Simulation summary

AlTc2 (I4/mmm), -1.5% uniaxial strain along [001]
functional: PET-OMAD-S (machine-learned potential)
volume per atom: 13.7 Å3/atom

MoReS3Se (P3m1), -3% biaxial strain in the (0001) plane, other dimensions held
functional: PBE+D3(BJ)
mean nearest-neighbor separation: 2.405 Å
shortest Mo–X distance (X in the first shell): 2.377 Å
first-shell Mo bond distance (max.): 2.378 Å

HgNi2Sn (P6mm)
functional: PET-OMat-S (machine-learned potential)
bulk modulus B_0: 104 GPa

AuAl (Cmmm)
functional: LDA
electronic density of states near the Fermi level (within about 0.2 eV): 0.219 states/eV per atom
Fermi-surface average of v_F: 12.72 10⁵ m/s

BiCuH4 (Cmmm), at 3 GPa
functional: PBE+D3(BJ)
remark: doubtful
lattice parameter b: 6.540 Å
unit cell dimension c: 3.128 Å
mean nearest-neighbor separation: 1.764 Å
shortest H–X distance (X in the first shell): 1.615 Å
volumetric strain: -5.904 %

lithium gallium selenide (LiGaSe2) (Pmn2_1)
functional: PBE
density: 3.979 g cm⁻³
mean nearest-neighbor separation: 2.406 Å
measured: LiGaSe2 (Pna21): density = 4.24 g/cm³ (single crystal, calculated from X-ray cell)

Au3S3Sb (R3c), on the lattice of Ag3SbS3
functional: PBEsol
mean nearest-neighbor separation: 2.348 Å
mean distance d_avg of the 3 nearest atoms from the Au site: 2.556 Å

Mg3Zn3S5Se (P3m1)
functional: HSE06@PBE
calculated direct gap E_g,dir: 2.900 eV

Cu2Na2O6Te (C2/m), +1.5% uniaxial strain along [001]
functional: r²SCAN
remark: doubtful
reciprocal of the direction-averaged inverse hole effective mass: 3.635 m0

ClLiNTa (P-6m2)
functional: PBEsol
heat of formation: -0.81 eV per atom

Cu2HfO4V (P4/mmm), at 16 GPa
functional: LDA
net magnetization: 0.27 μ_B/atom

CdO2Sn (P4mm)
functional: PBE+D3(BJ)
remark: doubtful
a: 3.975 Å
shortest Sn–X distance (X in the first shell): 2.220 Å
first-shell Sn bond distance (max.): 2.220 Å

Ag2Co2AlGaO6 (Pmm2), no spin
functional: HSEsol
calculated energy band gap: 0.00 eV

Ga4InP5 (I-4m2)
functional: GFN1-xTB (tight binding)
remark: without LO-TO splitting
highest Γ-point phonon frequency: 365 cm⁻¹

In2GaAl2N5 (Cm)
functional: PBE
calculated direct gap E_g,dir: 1.077 eV

S2SeSn4Te (Pm)
functional: PET-OMat-S (machine-learned potential)
remark: doubtful: it includes the strain energy of another functional's geometry
heat of formation: -0.38 eV per atom